{"formula": "CuCrS2", "sg": "R3m", "case": "(11-20) surface, 6.9 Å film", "xc": "AM05", "net moment [μB/atom]": 0.8}
{"formula": "ZnCd4Se4Te", "sg": "C2", "xc": "DFT-PBEsol", "hole mass (harmonic mean over directions) [m_e]": 0.145}